Computed values

We ran PBEsol on ordered PbS₀.₅Se₀.₂₅Te₀.₂₅ [Pm] and found that its mean nearest-neighbour (NN) distance of lead for a coordination number of 2 is 2.943 Å.